{"formula": "cesium chloride CsCl₂", "sg": "I4/mmm", "xc": "r2SCAN", "formation energy from the elements [eV per atom]": -1.57}